First-principles data

crystal; system; method; longest C-O bond length within the adsorbate [Å]; Al-H bond length within the adsorbate [Å]
AlH(acac) adsorbed on Al/Cu-terminated θ-CuAl2(101); acac: acetylacetonate; rev-vdW-DF2; 1.48; 1.58